{"formula": "CoCp2 adsorbed on bare Ir(111)", "case": "coverage 0.98 per nm², intact", "xc": "vdW-DF2", "remark": "partly dissociated, with a bond stretched by over 18%", "shortest bond length between an Co atom of the adsorbate and an Ir atom of the surface [angstrom]": 2.41}